Computed values

RuO2 in P4_2/mnm, #136, H_i⁰, supercell of 24 atoms, under oxygen-rich conditions
functional: r2SCAN meta-GGA
remark: doubtful: it includes the strain energy of another functional's geometry
formation energy: -0.14 eV

MnAu5In in P4/mmm, #123, V_In⁰, 28-atom supercell, elemental reference states
functional: HSE06 hybrid DFT
remark: doubtful: it includes the strain energy of another functional's geometry
formation energy: 1.45 eV

Sc2MoAl3 in R-3m, #166, Sc_Al⁰, 24-atom supercell, elemental reference states
functional: HSE06 hybrid DFT
remark: doubtful: it includes the strain energy of another functional's geometry
formation energy: 1.84 eV

La2Zn2In in P4/mbm, #127, La_i⁰, 30-atom supercell, elemental reference states
functional: HSE06 hybrid DFT
remark: doubtful: it includes the strain energy of another functional's geometry
formation energy: 2.06 eV

ordered Hf0.75Ti0.25Se2 in R-3m, #166, Se_i⁰, 24-atom supercell, elemental reference states
functional: rev-vdW-DF2
remark: doubtful: the cell, or its vacuum, may be too small for this result
formation energy: 1.44 eV

V5P3 in P63/mcm, neutral V vacancy (8-fold site), 32-atom cell, P-rich
functional: DFT-LDA
remark: doubtful: it includes the strain energy of another functional's geometry
formation energy: 0.18 eV

Ca3YPt4 in I4/mmm, #139, Ca_Y⁰, 32-atom supercell, elemental reference states
functional: HSE06 hybrid DFT
remark: doubtful: it includes the strain energy of another functional's geometry
formation energy: 1.04 eV

ordered Y3Sc0.5Al0.5N4 in P2/m, #10, V_Y⁰ (site 1 of 4), 32-atom supercell, elemental reference states
functional: TM
remark: doubtful: it includes the strain energy of another functional's geometry
formation energy: 9.00 eV

YFeIn5 in P4/mmm, #123, Y_In⁰ (12-fold site), 28-atom supercell, elemental reference states
functional: HSE06 hybrid DFT
remark: doubtful: it includes the strain energy of another functional's geometry
formation energy: -0.02 eV

Ti2PdSi2 in P4/mbm, neutral Ti vacancy, 30-atom cell, from the pure elements
functional: PET-OMat-S (machine-learned potential)
formation energy: 2.46 eV

HfCu8In3 in P1, neutral In-on-Cu antisite (site 2 of 4), 36-atom cell, from the pure elements
functional: DFT (PBEsol)
formation energy: 1.33 eV

Sr5InGa5 in P-6m2, #187, Sr_i⁰, 33-atom supercell, elemental reference states
functional: PET-OMAD-S (machine-learned potential)
formation energy: 2.57 eV

MnFeBr4 in R-3m, #166, H_i⁰, 24-atom supercell, elemental reference states
functional: r²SCAN+rVV10
remark: doubtful: the cell, or its vacuum, may be too small for this result
formation energy: 1.14 eV

Ca2Pt3AlGe4 in P-4m2, neutral Ge interstitial, 30-atom cell, from the pure elements
functional: r2SCAN meta-GGA
formation energy: 2.73 eV

Ta3NbTi2C6 in P3m1, neutral Ta vacancy (site 1 of 3), 48-atom cell, from the pure elements
functional: HSE06 hybrid DFT
remark: doubtful: it includes the strain energy of another functional's geometry
formation energy: 4.84 eV

Sr2Au3Al4Sb in P-4m2, #115, V_Au⁰ (4-fold site), 30-atom supercell, elemental reference states
functional: PET-OMAD-S (machine-learned potential)
formation energy: 1.02 eV